With r2SCAN, we obtain for interstitial H in amorphous In-Ga-Zn oxide (In:Ga:Zn = 1:3:2) (remark: a learned potential made the glass; not checked against measurements; in r2SCAN it would probably ionise first at some sites) a lowest single-hop barrier, standard deviation over sites (q = -1, H moves among the metals) of 0.33 eV.
Calculations on an O vacancy holding two H in amorphous In-Zn oxide (In:Zn = 5:1) with HSE06 (remark: a learned potential made the glass; not checked against measurements; a larger cell would probably lower r2SCAN's barrier at some sites) yield a standard deviation across sites of the minimum single-step activation energy for 2 M–H → M–H + OH (M = metal, q = 0) of 0.22 eV.
With HISS, we obtain for H at an interstitial site in amorphous In-Ga oxide (In:Ga = 2:1 at. ratio) (remark: a learned potential made the glass; not checked against measurements) a SD over sites of the lowest one-hop proton transfer barrier to another O, charge state +1 of 0.29 eV.
Calculations on oxygen vacancy (V_O) in amorphous InGaZnO4 quenched at 270 K/ps with DD-PBE0 (remark: a learned potential made the glass; not checked against measurements) yield a site-to-site standard deviation of the minimum single-hop vacancy migration barrier, q = +2 of 0.32 eV.
With DD-PBE0, we obtain for an O vacancy in amorphous Ga-Zn oxide (Ga:Zn = 5:1) (remark: a learned potential made the glass; not checked against measurements) a site-to-site standard deviation of the minimum single-hop vacancy migration barrier, q = +2 of 0.46 eV.
With HISS, we obtain for a-In-Ga-Zn-O (In:Ga:Zn = 1:2:1) containing an H_i defect (remark: a learned potential made the glass; not checked against measurements) a SD over sites of the lowest one-hop proton transfer barrier to another O, charge state +1 of 0.35 eV.
With HISS, we obtain for an O vacancy in amorphous In-Ga-Zn oxide (In:Ga:Zn = 3:2:1) (remark: a learned potential made the glass; not checked against measurements) a site-to-site standard deviation of the minimum single-hop vacancy migration barrier, q = +2 of 0.43 eV.
Calculations on H at an interstitial site in amorphous Ga-Zn oxide (Ga:Zn = 1:1 at. ratio) with DD-PBE0 (remark: a learned potential made the glass; not checked against measurements; in r2SCAN it would probably ionise first at some sites; a larger cell would probably lower r2SCAN's barrier at some sites) yield a σ_sites of the minimum single-hop barrier for H moving from a metal to a hydroxyl, q = -1 of 0.41 eV.
Calculations on a substitutional H on an O site in amorphous indium gallium oxide (In/Ga = 1/2) with HSE06 (relaxed in HSE06) (remark: a learned potential made the glass; not checked against measurements) yield a lowest single-hop barrier, standard deviation over sites (q = +1, H moves among the metals) of 0.74 eV and a σ_sites of the minimum single-hop barrier for H moving from a metal to a hydroxyl, q = +1 of 0.23 eV.
With r2SCAN, we obtain for a-In-Ga-Zn-O (In:Ga:Zn = 3:1:2) containing an H_i defect (remark: a learned potential made the glass; not checked against measurements; in r2SCAN it would probably ionise first at some sites) a lowest single-hop barrier, standard deviation over sites (q = -1, H moves among the metals) of 0.42 eV.
Calculations on interstitial H in amorphous In-Ga oxide (In:Ga = 3:1) with DD-PBE0 (remark: a learned potential made the glass; not checked against measurements; in r2SCAN it would probably ionise first at some sites) yield a lowest single-hop barrier, standard deviation over sites (q = -1, H moves among the metals) of 0.34 eV.
With HSE06, we obtain for single hydrogen atom at an oxygen vacancy site in amorphous In-Ga-Zn oxide, cation ratio In:Ga:Zn = 3:1:1 (remark: a learned potential made the glass; not checked against measurements; in r2SCAN it would probably ionise first at some sites) a σ_sites of the minimum single-hop barrier for H moving from a metal to a hydroxyl, q = +1 of 0.38 eV and a lowest single-hop barrier, standard deviation over sites (q = +1, H moves among the metals) of 0.65 eV.
Calculations on the V_O-2H complex in a-InGaZnO with In:Ga:Zn = 5:1:3 with HISS (remark: a learned potential made the glass; not checked against measurements) yield a lowest single-hop barrier, standard deviation over sites (q = 0, H moves among the metals) of 0.69 eV.
Calculations on H at an interstitial site in amorphous In-Ga oxide (In:Ga = 1:1 at. ratio) with r2SCAN (remark: a learned potential made the glass; not checked against measurements; in r2SCAN it would probably ionise first at some sites) yield a lowest single-hop barrier, standard deviation over sites (q = -1, H moves among the metals) of 0.27 eV.
With HSE06, we obtain for a-In-Ga-Zn-O (In:Ga:Zn = 2:1:3) containing an H_i defect (remark: a learned potential made the glass; not checked against measurements; in r2SCAN it would probably ionise first at some sites) a lowest single-hop barrier, standard deviation over sites (q = -1, H moves among the metals) of 0.27 eV.
Calculations on a-In-Ga-Zn-O (In:Ga:Zn = 4:2:3) containing an H_i defect with HISS (remark: a learned potential made the glass; not checked against measurements; in r2SCAN it would probably ionise first at some sites) yield a lowest single-hop barrier, standard deviation over sites (q = -1, H moves among the metals) of 0.52 eV.